First-principles data

optB88-vdW//rev-vdW-DF2 gives the N(CH3)2/MoSi2(112) adsorption system (tetragonal phase, Si-terminated, 14.5 Si/nm² preadsorbed) (1.65 nm² of surface per periodic cell) (remark: the same calculation in rev-vdW-DF2 missed its lab check on clean surfaces; the surface itself rearranges; the search may have missed a lower arrangement of the layer; the clean surface's cell may differ in width) a ΔΔE_ads vs. clean surface (positive = weaker binding) of -0.22 eV.
rev-vdW-DF2 gives CHOH* on Mo(110) with C5H5 preadsorbed at 2.3 nm⁻² (1.75 nm² of surface per periodic cell) (remark: this method missed its lab check on clean surfaces; an adsorbed state may be short-lived; the clean surface's cell may differ in width) a ΔΔE_ads vs. clean surface (positive = weaker binding) of -0.02 eV.
rev-vdW-DF2 predicts that the NH2NH adsorbate on Ru(0001) precovered with acetylacetonate (acac) at an areal density of 1.9 nm⁻² (1.59 nm² cell, acac: acetylacetonate) (remark: this method missed its lab check on clean surfaces; the clean surface's cell may differ in width) has a ΔΔE_ads vs. clean surface (positive = weaker binding) of 0.18 eV.
optB88-vdW//rev-vdW-DF2 predicts that O2 on Rh(111) with 6.0 preadsorbed O atoms per nm² (1.01 nm² of surface per periodic cell) (remark: the same calculation in rev-vdW-DF2 missed its lab check on clean surfaces; an adsorbed state may be short-lived) has a ΔΔE_ads vs. clean surface (positive = weaker binding) of 0.37 eV.
RPBE//rev-vdW-DF2 gives C2 on Al/Sc-terminated Al3Sc(111) with 13.8 preadsorbed Al atoms/nm² (1.16 nm² of surface per periodic cell) (remark: the same calculation in rev-vdW-DF2 missed its lab check on clean surfaces; the surface itself rearranges) a ΔΔE_ads vs. clean surface (positive = weaker binding) of 0.63 eV.
r2SCAN+rVV10//rev-vdW-DF2 gives atomic H adsorbed on Ir(111) precovered with 15.5 Si per nm² (1.61 nm² cell) (remark: the same calculation in rev-vdW-DF2 missed its lab check on clean surfaces; the clean surface's cell may differ in width) a ΔΔE_ads vs. clean surface (positive = weaker binding) of 0.41 eV.
RPBE//rev-vdW-DF2 gives Ni(acac)2 adsorbed on Al/Ni-terminated NiAl(110) precovered with 12.2 Al per nm² (1.64 nm² cell, acac: acetylacetonate) (remark: the same calculation in rev-vdW-DF2 missed its lab check on clean surfaces; an adsorbed state may be short-lived; it binds differently on the clean surface) a ΔΔE_ads vs. clean surface (positive = weaker binding) of -0.08 eV.
rev-vdW-DF2 predicts that Al(dmap)(CH3) adsorbed on Al-terminated θ-CuAl2(001) precovered with 10.9 O per nm² (1.83 nm² cell, dmap: 1-dimethylamino-2-propoxide) (remark: this method missed its lab check on clean surfaces; the surface itself rearranges; the layer rearranges into a lower form than its reference; the clean surface's cell may differ in width) has a ΔΔE_ads vs. clean surface (positive = weaker binding) of -1.09 eV.